r2SCAN+rVV10 run on ZrO2 (Pca2₁), (011) film, +3% epitaxial strain finished: mean Bader charge of Zr = 2.69 e, mean Bader charge of O = -1.35 e